First-principles data

| compound | space group | case | functional | remark | result |
|---|---|---|---|---|---|
| Sc2VTe4 | Cm | at 600 K | r2SCAN+rVV10 | - | a-axis lattice thermal conductivity of a single 100 nm grain 1.3 W/m·K; intragranular κ_lat along the b axis (grain size 100 nm) 2.1 W/m·K; lattice thermal conductivity along the c axis within a single 100 nm grain 1.2 W/m·K |
| Rb2In2As2O | C2/m, monoclinic | at a temperature of 300 K | r2SCAN+rVV10 | - | median free path ℓ of the phonons that carry heat 25 nm; median phonon group velocity (heat-carrying modes) 1.7 km/s; κ-weighted median phonon relaxation time 13 ps |
| Rb2KScF6 | I4/m | holes | r2SCAN + SOC | The holes are so heavy that they may hop rather than move in bands, which the calculation assumes | (PF/τ)_max (300 K) 5.5 ×10¹⁰ W/(m K² s); (PF/τ)_max (600 K) 6.3 ×10¹⁰ W/(m K² s); (PF/τ)_max (900 K) 6.5 ×10¹⁰ W/(m K² s) |
| CrP2O7 | P21, monoclinic | - | r2SCAN+U and HSE06 | signs depend on the cell's orientation | piezoelectric constant d14 -0.7 pC/N; piezoelectric constant d16 -4.1 pC/N; piezoelectric constant d21 0.0 pC/N; piezoelectric constant d22 -3.0 pC/N; piezoelectric constant d23 5.5 pC/N; piezoelectric constant d25 2.3 pC/N |